Simulation summary

Crystal & Case & Functional & Remark & Ga 2p3/2 core ionization energy (relative to the vacuum level of the surface with no adsorbate, calibrated using one experimental peak) [eV] \\
\hline
bare β-Ga2O3(010) & surface Ga atom (bonded to 3 O, and to O of the adsorbate; 0.1 Å below the adsorbate-free surface's top heavy atom) beside intact adsorbed iPrOH, coverage 0.73 per nm² & HSE06 ΔSCF on r²SCAN+rVV10 geometries & its lab check passed, but had no case like this; the surface is metastable, as it has a lower form; its calibration, in a metal, may not carry over & 1123.03 \\
clean GaAs(110) surface & surface Ga atom (bonded to 3 As, and to N of the adsorbate; 0.2 Å below the adsorbate-free surface's top heavy atom) beside intact adsorbed ZrCp(NMe2)3, coverage = 0.74/nm2 & HSE06 ΔSCF on r²SCAN+rVV10 geometries & its lab check passed, but had no case like this; its calibration, in a metal, may not carry over & 1121.65 \\
bare In0.5Ga0.5As(110) & surface Ga atom (bonded to 2 As, and to O of the adsorbate; 1.1 Å below the adsorbate-free surface's top heavy atom) beside reacted O3 (split into O2 (on As and Ga) and O (on As and Ga)), coverage 0.69 per nm² & PBEsol ΔSCF on r²SCAN+rVV10 geometries & its lab check passed, but had no case like this; the alloy is an ordered stand-in; its calibration, in a metal, may not carry over; other products may be lower & 1122.04 \\